- CdAl$_4$As$_4$Se (space group No. 160), H$_{\mathrm{i}}$ defect, in the growth regime where the defect forms most readily: r2SCAN with HSE06 band edges formation energy with Fermi level in mid gap 1.82 eV
- yttrium carbodiimide (space group No. 167), P$_{\mathrm{N}}$ defect: HSE06 (remark: further charges may be stable) transition level above valence band (-2/-4) 5.14 eV, transition level below conduction band (-2/-4) 0.08 eV
- scandium zirconium nitride (ScZr$_2$N$_3$) (space group No. 164), (10$\bar{1}$1) facet, terminated by Zr over N and Sc: r2SCAN work function 3.14 eV
- PbPaCl6 (space group C2/m): r2SCAN+rVV10 exfoliation energy 11.4 meV/Å², exfoliation energy 66 meV/atom, layer ionisation energy 5.34 eV
- HfZrO4 (space group Pc), La on Zr's site next to Ti on Hf's site, an ordered alloy: r2SCAN (remark: the host may rearrange around La_Zr–Ti_Hf(+1)) transition level above valence band (+1/0) -0.03 eV
- intermetallic Mg$_3$Ta$_2$Al$_{18}$ (100) surface (space group No. 227), terminated by 2 Al over 4 Al (out of MgAl$_4$) and 2 Al: r2SCAN work function 4.30 eV
- antifluorite magnesium germanide (110) surface (space group No. 225), terminated by Mg$_2$Ge over Mg$_2$Ge: r2SCAN surface energy 0.88 J/m²
- hafnium zirconium oxide (Hf$_7$ZrO$_{16}$) (space group No. 1), Zr$_{\mathrm{i}}$ defect: HSE06 (remark: further charges may be stable) transition level above valence band (+1/0) 4.22 eV, transition level below conduction band (+1/0) 1.69 eV
- cadmium telluride, Cl$_{\mathrm{Te}}$-In$_{\mathrm{Cd}}$ complex: HSE06 binding energy (positive if they attract) (Fermi level at the valence band's top) -0.43 eV, binding energy (positive if they attract) (Fermi level at mid-gap) -0.43 eV, binding energy (positive if they attract) (Fermi level at the conduction band's bottom) 0.63 eV, binding energy (positive if they attract) (between neutral defects) 0.63 eV
- TlCu(SO$_4$)(OH) (space group No. 11): HSE06 computed layer band gap 4.20 eV
- barium yttrium silver oxide (BaYAgO$_3$) (space group No. 11), (10$\bar{1}$) facet, terminated by O over YO: r2SCAN tensile surface stress averaged over directions 0.8 N/m
- La$_3$CuSiSe$_7$ (space group No. 173), Cu interstitial migration, ion charge: 1, path: the easiest: r2SCAN+rVV10 on a learned potential's paths migration barrier 0.16 eV